compound & space group & case & theory & remark & result \\
\hline
calcium manganese phosphide (CaMn2P2) & No. 164 & (10-11) face, terminated by Mn over P & DFT (r2SCAN) & - & displacement of surface manganese atoms away from the middle of the slab -0.27 Å \\
α-quartz SiO2 & P3221 & As on O's site, in the growth that favours it most & r2SCAN with HSE06 band edges & further charges may be stable & formation energy at the VBM for charge state +3 -2.84 eV; formation energy at the VBM for charge state +2 -1.78 eV; formation energy at the VBM for charge state +1 0.41 eV; formation energy at the VBM for charge state 0 2.88 eV; formation energy at the VBM for charge state -1 8.04 eV \\
chalcopyrite ZnSiSb2 & - & oxygen dopant on an antimony site & r2SCAN+rVV10 with HSE06 band edges & further charges may be stable & transition level (+/-) above Ev 0.38 eV; transition level (+/-) below Ec 0.80 eV; transition level (-/3-) above Ev 0.87 eV; transition level (-/3-) below Ec 0.30 eV \\
B4 ZnO & - & fluorine-hydrogen pair (F_{O}–H_{i}) & hybrid DFT (HSE06) & F_O–H_i(+2) is lower with its parts further apart & binding energy Eb for (F_{O}–H_{i})^{2+} formed from F_{O}^{+} + H_{i}^{+} (positive = bound) -0.51 eV \\
zinc gallium oxide (ZnGa2O4) & No. 74 & silicon dopant on a gallium site, 4e site, x = 0, y = 0.25, z = 0.63, in the growth limit that most favours the defect & r2SCAN with HSE06 band edges & - & formation energy with the Fermi level at midgap -0.29 eV \\
chalcopyrite CuInS2 & - & indium-on-sulfur antisite & r2SCAN with HSE06 band edges & - & donor level (+/0) above Ev 1.04 eV; donor level (+/0) below Ec 0.15 eV \\
molybdenum nitride (MoN) & No. 62 & (100) face, terminated by N over 2 Mo & DFT (r2SCAN) & - & E_surf 2.76 J m⁻² \\
CuAu-ordered Ga2AsP & - & - & DFT (r2SCAN) & - & E_hull 8 meV atom⁻¹; atomization energy per atom 3.47 eV/atom; mass density 4.75 g/cc \\